Calculated properties

At the transition-state theory on r²SCAN+rVV10 level, the reaction [C4H10O3P]* + Ru(tmm)(CO)3 → [C4H10O3P]Ru(tmm)(CO)2* + CO (Ru(tmm)(CO)3 = tricarbonyl(trimethylenemethane)ruthenium) at a full inhibitor layer of butylphosphonic acid (bound by BuPO3H2 + OH* → PC4H10O3* + H2O; 0.7 per nm²) on SiOCH, modeled as methylated amorphous SiO2 with 2.8 Si-CH3 and 1.4 OH per nm² (surface cell area 1.45 nm², p = 10 Pa) (remark: not checked against measurements; an unconfirmed saddle; one patch of a glass that a learned potential made; the slab may have a lower form; with estimated vibrations) shows a log10 of the prefactor of the reaction from the adsorbed state in s⁻¹ (250 °C) of 13.1 and a log10 of the rate constant of the reaction from the adsorbed state in s⁻¹ (250 °C) of -5.3. According to LAK ΔSCF on r²SCAN geometries, an O atom (neighbours Ga at 1.83 Å (which has 4 O), In at 2.03 Å (6 O), In at 2.13 Å (5 O); 3.92 Å from the defect) at interstitial H (charge -1; as H on metal; nearest metals Ga at 1.5 Å, Ga at 2.5 Å, Ga at 2.6 Å, Zn at 3.2 Å and Ga at 3.4 Å) in amorphous InGaZnO4 of low density (5.53 g/cm³) (remark: not checked against measurements; a learned potential made the glass; usually not the lowest form at this charge; includes a lasting rearrangement of the glass; without the cell's charged background, about 0.2 eV higher per unit of positive charge) has a core-level O 1s binding-energy shift (relative to its element's mean in the defect-free film) of -0.27 eV.